Computed values

monoclinic ZrO2 [P21/c], Si on Zr's site next to Si on Zr's site, charge -1, spin 1/2, about C1 symmetry, nucleus: O with 4 Zr at 2.14 to 2.29 Å, 3.91 Å from the atom with the most spin by r2SCAN on HSE06 geometries (remark: this charge is never the stable one; in a test radical the isotropic part was over 25% off the all-electron value) → isotropic part of the ¹⁷O hyperfine tensor -4.79 MHz, axial component of the ¹⁷O hyperfine tensor, (A∥ − A_iso)/2 -3.63 MHz
V_P near the interface of pseudomorphic In0.5Ga0.5As on InP(001), depth 2.3 Å in InP from interface 1, 4 In nearest neighbours by HSE06 (remark: one site in one model) → total spin magnetic moment (q = 0) 1 μB, minimum In–In distance across the vacancy (q = 0) 3.20 Å, max. Hirshfeld spin per atom (In, q = 0) 0.28 μB
p(2×2)-O on Ir(111) at a quarter monolayer in fcc hollows, band of the antisymmetric deformation of CH3 bonded to C (mixed with the bend of CH bonded to two C and Ru; 2 modes per cell) at the reacting site after the step Ru(EtCp)2 → C14H17Ru* + H* (Ru(EtCp)2 dissociates at a C-H bond of an ethyl's CH3), cell area 1.0 nm² by rev-vdW-DF2 (remark: such values missed their lab check in r2SCAN+rVV10; the product may have lower forms) → intensity-weighted average harmonic wavenumber 1437 cm^-1
bare amorphous InGaZnO4, etch step COF2(g) → COF (on 1 Ga and 1 O) + F (on 2 Zn), with the surface's O-Ga and In-O formed (COF2 breaking its C-F bond), 1.16 nm² cell by RPBE//r2SCAN+rVV10 (remark: not checked against measurements; one patch of a glass that a learned potential made) → reaction energy ΔEr (product relative to isolated reactants) -0.57 eV
pristine (110) facet of Mo, ordered monolayer of the carboxylic acid C7H5F9O2 (R-COOH → RCOO* + ½ H2, R = 1H,1H,2H,2H-perfluorohexyl), surface density 2.86 molecules per nm², 1 in each cell by optB88-vdW on rev-vdW-DF2 geometries (remark: not checked against measurements; a carboxylate has bent over, and binds through its carbon too) → monolayer formation energy per molecule from the uncoated substrate and the vapor (negative values favorable) -2.97 eV
am-Al2O3 with a surface OH concentration of 7.2 per nm², C atom (bonded to 2 H, N and C; one of 4 alike) of intact adsorbed Hf(NEtMe)4, θ = 0.45 nm⁻² by r2SCAN ΔSCF on r2SCAN+rVV10 geometries (remark: not checked against measurements; one small patch, and a learned potential made the glass; the surface is metastable, as it has a lower form; at best metastable, as a reacted form is lower) → C 1s XPS peak shift in binding energy, referenced to C with bonds to 2 H, N and C in Hf(NEtMe)4 vapour -0.23 eV, initial-state component of the C 1s CLS relative to C bonded to 2 H, N and C in gaseous TEMAH 0.61 eV, core-hole screening contribution to the C 1s BE shift, referenced to C bonded to 2 H, N and C in gaseous tetrakis(ethylmethylamino)hafnium -0.84 eV
baddeleyite-type HfO2, (H_i–V_Hf) defect complex, spin magnetic moments of 1 and 0 μB in charge states -2 and -3, respectively by DD-r2SCAN (remark: one charge is never the lowest (negative U); the host also self-traps holes; such values missed their lab check) → vertical emission energy for recombination of a valence band hole with the defect in charge state -3 0.72 eV, Franck-Condon photoionization energy for hole release from charge -2 3.80 eV
amorphous InGaZnO_x (In/Ga/Zn molar ratio 2/1/3), O atom (bonded to 1 In, 1 Ga and 2 Zn; 3.20 Å from the defect) at an O vacancy (charge 0; the missing O was bonded to 2 In, 1 Ga and 1 Zn; nearest metals In at 2.3 Å, In at 2.4 Å, Zn at 2.5 Å, Ga at 3.0 Å and Zn at 3.2 Å) by HSE06 on r2SCAN geometries (remark: such values missed their lab check; a learned potential made the glass) → NQCC C_Q for ¹⁷O 1.86 MHz